{"formula": "MnOs", "sg": "Pmma", "case": "transition: Néel", "xc": "r2SCAN disordered spins", "mean-field Néel temperature from disordered spins [K]": 1434}